First-principles data

- VZn3 (Pm-3m), (111) surface, 8.7 Å film: LDA (VWN) electronic density of states near the Fermi level (within about 0.2 eV) 1.047 states/eV per atom
- Sb2SeTe2 (R3m, no. 160), nanosheet, 1 layer: LDA (remark: doubtful) CBM depth below vacuum 4.9 eV
- ZnGeO3 ilmenite, neutral antisite zinc on the germanium sublattice (ZnGe), 40-atom cell: PBEsol calculated largest spacing between adjacent energy levels near the Fermi level 2.109 eV, calculated energy gap between occupied and unoccupied states 0.201 eV
- Al2B2PN3 (Imm2): PBE+D3(BJ) electronic density of states near the Fermi level (within about 0.4 eV) 0.077 states/eV per atom
- L12 YIn3 (111), 5.3 Å film: r2SCAN surface energy γ 0.8 J/m^2
- PdSe2 (Pa-3), S substituting for Se, 1 in 16: SevenNet-l3i5 (machine-learned potential) substitution energy E_sub 0.2 eV
- hcp Pt (P63/mmc), (10-10) surface, 12.0 Å film: MEAM (force field) surface energy γ 1.7 J/m^2; vs expt.: Pt (Fm-3m): mean surface energy 2.28 J/m² (at the melting point)
- Mo3CoB3 (Cmcm, no. 63): r2SCAN formation enthalpy -0.5 eV atom⁻¹
- SnPtS4 (P3m1, no. 156): rev-vdW-DF2 length of lattice vector a 3.621 Å, lattice constant c 11.14 Å
- SnPbGe2 (Pm, no. 6): PBEsol calculated band-gap energy 0.0 eV
- InGaAl2P3As (Pmm2): PET-OMat-S (machine-learned potential) bulk modulus B 71 GPa
- Ga4C (R-3m, no. 166), neutral carbon vacancy (VC) (2-fold site), 30-atom cell: r2SCAN electronic density of states near the Fermi level (within about 0.4 eV) 0.269 states/eV per atom